Computed values

Q: What does r²SCAN+DMFT at 600 K with a fixed double counting give for cubic strontium ferrate(IV) (double counting: fixed, kelvin: 600)?
A: The relative DMFT spectral weight of the magnetic ions at the poorer gap edge (taken as 0 for no gap or a gap set by a wide band) is 0.00 %.

Task: estimate the r²SCAN+DMFT at 600 K with a fixed double counting result for TiNbFe₄ (P3̄m1, #164) (double counting: fixed, kelvin: 600).
Answer: relative DMFT spectral weight of the magnetic ions at the poorer gap edge (taken as 0 for no gap or a gap set by a wide band) 0.00 %

Q: What does r²SCAN+DMFT at 600 K with U = 7.8 eV and no U on the anions give for AgTa₂F₁₂ (P1̄, #2) (u: 7.8, double counting: following, kelvin: 600)?
A: The relative DMFT spectral weight of the magnetic ions at the poorer gap edge (taken as 0 for no gap or a gap set by a wide band) is 37 %.